DFT results

crystal	space group	case	theory	result
GaAl₂N₃	P3m1	applied [112̄0]–[11̄00] shear of +1.5%	DFT-PBEsol	elastic strain energy 1.020 meV per atom; shear component of the stress tensor 2.019 GPa
LaYO3	P3m1	-2.25% uniaxial strain along [1-100], other dimensions held	MACE-MPA-0 (machine-learned potential)	elastic strain energy 4.729 meV per atom; uniaxial stress σ (positive in tension) -4.538 GPa
Sr₂RuNbO₆	I4/m	-1.5% equibiaxial strain in (001)	MACE-MPA-0 (machine-learned potential)	elastic strain energy 4.014 meV per atom; ⟨σ_∥⟩ (tension positive) -3.373 GPa
InAlN2	P3m1	+1.6% biaxial strain in the (0001) plane, other dimensions held	WC	elastic strain energy 7.342 meV per atom; ⟨σ_∥⟩ (tension positive) 5.357 GPa